First-principles data

ωB97M-V//ωB97X-D3(BJ) run on gas-phase oxidative-addition pathway from Ni(PF₃)₃ + HCl to NiHCl(PF₃)₃ finished: Eckart tunneling factor at the highest transition state (100 °C) = 1.3, Eckart tunneling factor at the highest transition state (200 °C) = 1.2, Eckart tunneling factor at the highest transition state (300 °C) = 1.1, Eckart tunneling factor at the highest transition state (400 °C) = 1.1
vdW-DF2 run on CrO2Cl2 adsorbed on bare Cu(111), coverage 1.14 per nm², intact finished: shortest bond from adsorbate O to surface Cu = 2.04 Å
HSE06 ΔSCF on r2SCAN+rVV10 geometries run on low-cristobalite SiO₂ (101) facet terminated by single silanols at 4.9/nm², O atom (in C6H15HfO3; bonded to C and Hf; one of 2 alike) of the adsorbed product of the step O-Hf(OiPr)3* + H2O → O-Hf(OH)(OiPr)2* + iPrOH (earlier: Hf(OiPr)4 monomer binds at O-H and loses OiPr as iPrOH), θ = 0.61 nm⁻² (remark: its lab check passed, but had no case like this; the product may have lower forms) finished: core-level O 1s binding energy (from the vacuum level of the adsorbate-free surface, calibrated to one measured line) = 536.80 eV, core-level O 1s binding-energy shift (relative to the substrate's own line) = -1.16 eV
optB88-vdW//rev-vdW-DF2 run on splitting of chemisorbed SiH₃Br into adsorbed SiH₂Br and a hydrogen adatom on Si-terminated TaSi₂(101̄2) (remark: the same calculation in rev-vdW-DF2 missed its lab check; it probably has a faster way to split) finished: activation barrier from the adsorbed reactant = 0.61 eV, energy of the transition state relative to the gas-phase reactant = 0.19 eV
DFT-r2SCAN run on additional thallium atom in the amorphous InGaZnO₄ matrix, total charge +1, E_F halfway between the band edges, sample mean over cells with the metal at each cell's lowest-energy site (remark: not checked against measurements; a learned potential made the glass; charge or spin leaves the guest in some cells) finished: solution energy (against bulk Tl) = -0.80 eV, solution energy (against a free Tl atom) = -2.88 eV
harmonic transition-state theory on rev-vdW-DF2 run on the reaction Cu(hfac)2* → Cu(hfac)* + hfac* on Al-terminated θ-CuAl2(001) precovered with 15.9 Al per nm², 1.83 nm² cell, hfac: hexafluoroacetylacetonate (remark: this method missed its lab check on clean surfaces' barriers; may be too fast, as any rise to the separated fragments isn't counted) finished: log10 of the reaction probability per collision from the gas (300 °C) = 0.0
r2SCAN+rVV10 run on bare Mo(110), reaction [C4H9O3P]H* + HfCl4 → [C4H9O3P]HfCl3* + HCl at a full inhibitor layer of butylphosphonic acid (bound by BuPO3H2 → PC4H10O3* + ½ H2; 5.9 per nm²), less one molecule per cell,, 1.54 nm² cell (remark: the reference layer relaxed to a lower form) finished: reacting H-Cl distance at the transition state = 1.38 Å, reacting Hf-O distance at the transition state = 2.07 Å, reacting O-H distance at the transition state = 1.55 Å, reacting Hf-Cl distance at the transition state = 2.58 Å
r2SCAN-D4//ωB97X-D3(BJ) run on the gas-phase dissociative electron attachment e⁻ + Ga(SiCl3)Cl2 → GaCl2 + SiCl3⁻ (remark: not checked against measurements) finished: thermochemical threshold energy at 0 K = -0.04 eV
LAK + Boltzmann transport run on atomically flat, clean C49 TiSi₂ (110) surface with Si termination, as-cut d_12 = 0.40 Å, second layer (Si), 1x1 surface unit cell (remark: the same calculation in r2SCAN missed its lab check on pure metals) finished: diffuseness 1 - p of electron scattering (share of drift momentum lost, 0 if specular) = 0.892, added resistivity times thickness per surface of a thick film (averaged over current directions) = 51.51 μΩ cm nm, added resistivity times thickness per surface of a thick film (current along [001]) = 24.82 μΩ cm nm, added resistivity times thickness per surface of a thick film (current along [1-10]) = 78.20 μΩ cm nm, diffuseness 1 - p of electron scattering (share of drift momentum lost, 0 if specular) (before relaxation) = 0.868, added resistivity times thickness per surface of a thick film (if it were fully diffuse) = 57.72 μΩ cm nm
r2SCAN+rVV10//rev-vdW-DF2 run on SiClOC(CH₃)(CHC(CH₃)(O))* on mixed Co/Si-terminated CoSi₂(110) (remark: the same calculation in rev-vdW-DF2 missed its lab check) finished: formation energy (against CH4(g), H2O(g), SiH4(g), HCl(g) and H2(g)) = 2.41 eV
DFT-r2SCAN run on interstitial oxygen in low-density amorphous InGaZnO₄ (5.24 g/cm³), site where the 0 charge state forms a peroxide anion, each O coordinated to two In, at 2.15 and 2.43 Å for one O and 2.15 and 2.23 Å for the other (remark: a learned potential made the glass; not checked against measurements, and a related check on crystals missed; a single hole may be bound too weakly; one site in one model; includes a lasting rearrangement of the glass) finished: transition level below conduction band (0/-1) = 0.80 eV, transition level below conduction band (-1/-2) = 1.12 eV, transition level above valence band (0/-1) = 0.66 eV, transition level above valence band (-1/-2) = 0.34 eV
RPBE//r2SCAN+rVV10 run on bare TiN(100) slab, reaction Ru(EtCp)(dmpd) → Ru(dmpd)* + EtCp* (Ru(EtCp)(dmpd) = (2,4-dimethylpentadienyl)(ethylcyclopentadienyl)ruthenium), A = 1.16 nm² per cell (remark: not checked against measurements) finished: reaction energy (from the separated reactants to the adsorbed products) = 1.91 eV